DFT results

a free-standing (100) film of 8 cation layers cut from tetragonal (P42/nmc) HfO2 (indexed on a 3.6 × 3.6 × 5.2 Å cell, with 1 NH3 taken up on each face per 37 Å² cell) was studied in one-shot HSE06 on r2SCAN+rVV10 orbitals and geometries (remark: not checked against measurements; it may have no barrier to the lower form; sensitive to the arrangement of H; only metastable; the k-mesh can miss a band edge), where its VBM depth below the mean vacuum level of the two faces equals 6.41 eV, its electron affinity referenced to the mean vacuum level of the two surfaces equals 1.13 eV and its computed electronic band gap (counting any surface states) equals 5.28 eV. Within one-shot HSE06 on r2SCAN+rVV10 orbitals and geometries, a free-standing (-101) slab of monoclinic (P21/c) ZrO2 with 8 cation layers (35 Å² surface cell, 1 HCl added to each of the top and bottom faces) (remark: this method missed its lab check; sensitive to the arrangement of H; the k-mesh can miss a band edge) is found to have an ionization energy from the bulk VBM averaged over both surfaces of 8.88 eV. a free-standing (101) film of 6 cation layers cut from tetragonal (P42/nmc) Hf0.5Zr0.5O2 (indexed on a 3.6 × 3.6 × 5.2 Å cell, Hf and Zr in alternate planes, 1×2 cell, bare) was studied in r2SCAN+rVV10 (remark: the same calculation in HSE06 missed its lab check; the k-mesh can miss a band edge), where its ionisation potential from the bulk valence band maximum at the higher-vacuum-level face equals 7.58 eV and its bulk-referenced ionization potential on the side with the lower vacuum level equals 7.55 eV.